Calculated properties

formula  space group  theory  remark  top zone-centre optical mode [cm-1]
Ta8Nb3  C2/m  GGA-PBEsol  without LO-TO splitting  186
MoPt2Si2Ge  Pmc21  SevenNet-0 (machine-learned potential)  without LO-TO splitting  360
SrLaAuGe  No. 216  PET-OMat-S (machine-learned potential)  without LO-TO splitting  125
LaTe2S  Cmcm  rVV10  without LO-TO splitting  243
Fe5Si  Cmmm  r²SCAN  doubtful: it relaxed to a cell whose proportions differ from the given one's by over 8%; without LO-TO splitting  351
InAl2AsSb2  No. 44  WC  without LO-TO splitting  347
RuWO5  No. 38  GGA-PBEsol  without LO-TO splitting  902
Rb2KAs  P63/mmc  SevenNet-0 (machine-learned potential)  without LO-TO splitting  105